Calculations on TaAlAg4 [F-43m] with HSE (remark: without LO-TO splitting) yield a top zone-centre optical mode of 304 cm^-1.